DFT results

K2Ag2GeS4 (space group Fddd), (001) surface, 5.2 Å film
functional: DFT-LDA
IP: 5.3 eV

Mg2Ir5B2As (space group #127)
functional: optB88-vdW
mean density of states in a window of roughly ±0.4 eV centred on E_F: 0.282 states/eV per atom

Ta12MoW5 (space group #2), far pair
functional: r²SCAN+SOC
remark: doubtful: it includes the strain energy of another functional's geometry
energy change ΔE on forming the pair from isolated defects: -0.003 eV

Sc4Pd2Ag, (0001) film, about 15 Å thick (on the ordered crystal's own axes), with Zr for the outermost Sc
functional: GGA-PBEsol
WF: 2.8 eV

LaInAl (space group #62), neutral antisite indium on the lanthanum sublattice, 24-atom cell, from the pure elements
functional: PET-OMAD-S (machine-learned potential)
defect formation energy: 1.5 eV

Fe3Co4Ni5 (space group #115), neutral antisite cobalt on the nickel sublattice (site 3 of 3), 48-atom cell, from the pure elements
functional: r²SCAN
remark: doubtful: it includes the strain energy of another functional's geometry
defect formation energy: 0.2 eV

BaAg2SiSTe3 (space group #8), germanium incorporated on the silicon sublattice, 1 in 4
functional: r²SCAN
substitutional energy: 0.4 eV

wolframite-type scandium tantalate (space group #13), potassium incorporated on the scandium sublattice, 1 in 8
functional: HSE
calculated largest gap near E_F: 3.033 eV
calculated highest occupied to lowest unoccupied eigenvalue gap: 2.500 eV
total spin magnetic moment of the cell: 2 μ_B
largest atomic spin magnetic moment: 0.478 μ_B

Y3Pt2Ni (space group #11)
functional: r²SCAN
unit cell dimension a: 5.547 Å
length of lattice vector b: 4.350 Å
unit cell dimension c: 10.79 Å
ρ_calc: 9.204 g/cm³
⟨d_NN⟩: 2.822 Å
conventional unit-cell parameter β: 97.41 degrees

Sc2I3 (space group #12)
functional: PET-OMat-S+D3(BJ) (machine-learned potential)
shear modulus (VRH average): 12.39 GPa
VRH-averaged elastic modulus E: 30.41 GPa
Poisson's ratio (Voigt–Reuss–Hill average): 0.227

α-ruthenium(III) iodide (space group #148), 2D slab, 5 layers
functional: r²SCAN+rVV10+SOC
WF: 5.5 eV

scheelite-type scandium vanadate(001) (space group #88), 7.9 Å film
functional: r²SCAN
E_vac − E_CBM: 5.4 eV